DFT results

* monoclinic Al2SSe2 (Cc): optB88-vdW harmonic average of the effective mass of holes over crystal directions 1.590 m0
* monoclinic AlLaS2 (P2_1/m): TPSS harmonic average of the effective mass of holes over crystal directions 0.849 m0
* rhombohedral AlAs5GaIn3 (R3m): r²SCAN harmonic average of the effective mass of holes over crystal directions 0.078 m0
* trigonal C3GeHf2 (P3m1): r²SCAN-L harmonic average of the effective mass of holes over crystal directions 1.503 m0